r2SCAN on HSE06 geometries run on monoclinic HfO2, Ba–S defect pair (Ba(Hf)–S(O)), charge +1, spin 1/2, on the O site with 3 Hf at a mean 2.08 Å, about C1 symmetry, nucleus: O with 3 Hf at 2.04 to 2.13 Å, 2.46 Å from the atom with the most spin (remark: this charge is never the stable one) finished: quadrupolar coupling constant χ of oxygen-17 = 1.14 MHz, Voronoi spin population of the atom = 0.099 electrons